Computed values

Compound  System  Theory  Remark  Initial-state ΔBE(Zn 1s) vs. the Zn mean in the defect-free film [eV]  Initial-state Zn 1s core-level shift (CLS) from the same atom's binding energy in the pristine structure [eV]
amorphous In-Zn oxide (In:Zn = 1:2)  Zn atom (bonded to 4 O; 3.90 Å from the defect) at an O vacancy (charge 0; the missing O was bonded to 2 In and 1 Zn; nearest metals In at 1.6 Å, Zn at 1.6 Å, In at 2.1 Å, Zn at 2.9 Å and Zn at 3.2 Å)  r2SCAN  not checked against measurements; a learned potential made the glass; with the core hole its sign may differ  0.10  0.06
amorphous Ga-Zn-O with Ga:Zn = 1:5  Zn atom (bonded to 4 O; 3.83 Å from the defect) at interstitial H (charge +1; as a hydroxyl; nearest metals Zn at 2.5 Å, Zn at 2.5 Å, Ga at 2.7 Å, Zn at 2.9 Å and Zn at 3.3 Å)  r2SCAN  not checked against measurements; a learned potential made the glass; without the cell's charged background, about 0.2 eV higher per unit of positive charge; with the core hole its sign may differ  0.48  0.00
amorphous Ga-Zn-O with Ga:Zn = 1:2  Zn atom (bonded to 4 O; 2.52 Å from the defect) at an O vacancy holding two H (charge +2; as one H on metal and a hydroxyl; the missing O was bonded to 1 Ga and 3 Zn; nearest metals Ga at 1.7 Å, Zn at 2.1 Å, Zn at 2.3 Å, Zn at 2.9 Å and Ga at 3.4 Å)  r2SCAN  not checked against measurements; a learned potential made the glass; without the cell's charged background, about 0.2 eV higher per unit of positive charge; with the core hole its sign may differ  0.74  0.96
amorphous In-Ga-Zn oxide (In:Ga:Zn = 1:3:6)  Zn atom (bonded to 4 O; 2.83 Å from the defect) at interstitial H (charge -1; as a hydroxyl; nearest metals Zn at 2.2 Å, Zn at 2.4 Å, Ga at 2.4 Å, Zn at 2.7 Å and Zn at 2.8 Å)  r2SCAN  not checked against measurements; a learned potential made the glass; metals trap two of the electrons, and in HSE06 such forms are almost never as stable as charge +1; includes a lasting rearrangement of the glass; without the cell's charged background, about 0.2 eV higher per unit of positive charge; with the core hole its sign may differ  0.67  0.50
amorphous In-Zn-O with In:Zn = 1:3  Zn atom (with a share of the trapped electrons; neighbours O at 1.88, 1.97 and 2.13 Å; nearest metal In at 2.50 Å; 1.91 Å from the defect) at an O vacancy with one H 3.4 Å away (charge -1; as H on metal; the missing O was bonded to 4 Zn; the metals nearest to the vacant site are In at 1.8 Å, Zn at 1.9 Å, Zn at 1.9 Å, Zn at 2.7 Å and Zn at 3.1 Å)  r2SCAN  not checked against measurements; a learned potential made the glass; it may ionize in a larger cell; metals trap two of the electrons, and in HSE06 such forms are almost never as stable as charge +1; without the cell's charged background, about 0.2 eV higher per unit of positive charge; with the core hole its sign may differ  0.69  0.39